Calculated properties

V_O near the a-Al2O3/a-InGa3Zn2O8 interface, a-InGa3Zn2O8 side, 4.0 Å from interface 1, local coordination 2 Ga + 1 In, Fermi level at the valence band maximum of a-InGa3Zn2O8, O2 molecule reference by HSE06 hybrid DFT (remark: one site in one model; a nearby site is lower; a lower state of another sort isn't counted; not converged with the cell's size; a lower structure may be missing; not checked against measurements) -> ΔE_f, charge state +2 -1.05 eV
Ru(0001) (clean surface), tetrakis(ethylmethylamido)hafnium adsorbed on a full inhibitor layer of butylphosphonic acid (bound by BuPO3H2 → PC4H10O3* + ½ H2; 5.7 per nm²), less one molecule per cell,, 1.57 nm² periodic slab model by transition-state theory on optB88-vdW//r2SCAN+rVV10 (remark: not checked against measurements; the reference layer relaxed to a lower form; with estimated vibrations) -> 150 °C rate constant for desorption as the intact molecule, as log10(k/s⁻¹) 10.5, 250 °C rate constant for desorption as the intact molecule, as log10(k/s⁻¹) 12.4
Mg3Au (P-3c1, trigonal), relaxed using the r2SCAN functional by HSE06 hybrid DFT -> a-axis ρ₀λ figure of merit in the constant-mean-free-path approximation 14.4 ×10⁻¹⁶ Ω m², ρλ along the c axis at constant λ 20.4 ×10⁻¹⁶ Ω m², ρλ (constant λ, from direction-averaged σ) 16.0 ×10⁻¹⁶ Ω m²
h-boron nitride, W dopant on a B site by DD-RSH-CAM -> E_ZPL (hole capture, initial charge 0) 3.90 eV, reorganisation energy λ for hole capture by a centre of charge 0 0.83 eV, average phonon energy for hole capture in charge state 0 100 meV, S (Huang–Rhys, lower bound) for h⁺ capture at q = 0 8.2, classical barrier ΔE_b for non-radiative hole capture in the 0 charge state 2.86 eV, PL band maximum ħω_max for radiative capture of a VBM hole in charge state 0 3.07 eV
polar orthorhombic (Pca21) HfO2 with Ni on 3.12% of the cation sites and compensating vacancies on 1.56% of the O sites, stress-free, one quasi-random Hf31NiO63 cell by r2SCAN+rVV10 -> mean Born effective charge on Ni atoms 2.14 e, mean Born effective charge on Hf atoms 5.18 e, mean Born effective charge on O atoms -2.58 e
freestanding Hf0.5Zr0.5O2 membrane with (111) faces and 5 cation layers, derived from the polar oIII polymorph (Pca2_1), polar axis c, Hf and Zr in alternate planes, in-plane lattice relaxed, with areas as cut, with 1 × (OH⁻ added on the positive face and H⁺ added on the negative face) per 45 Å² cell by r2SCAN+rVV10 (remark: not checked against measurements) -> polar displacement at the film centre normalised to bulk, projected on the bulk polarisation direction 108 %, abs. IP polar displacement, cations vs. anions, film center 0.252 angstrom, polar cation shift u_⊥ w.r.t. anions (film center, toward the + face) 0.185 angstrom
free-standing 2H-MoS2 monolayer with Ba at the Mo site by HSE06 hybrid DFT (remark: the same atoms are lower as another defect; not checked against measurements) -> E_f(q=0), references bcc Ba and bcc Mo 6.21 eV
octafluorocyclobutane adsorbed on bare MgO(100), non-dissociative adsorption, θ = 0.71 nm⁻² by ωB97M-V//r2SCAN+rVV10 (remark: not checked against measurements) -> adsorption energy (negative if bound) -0.56 eV